DFT results

We ran r2SCAN+U+rVV10 on the (011) surface of Cu(NO3)2 in Pmc21 (remark: may be polar) and found that its surface energy σ is 0.3 J/m^2. When the (100) facet of monoclinic CaLiMg<sub>3</sub>N<sub>4</sub>Y in Pc is calculated with r2SCAN+rVV10 (remark: may be polar), the surface energy σ is 1.2 J/m^2.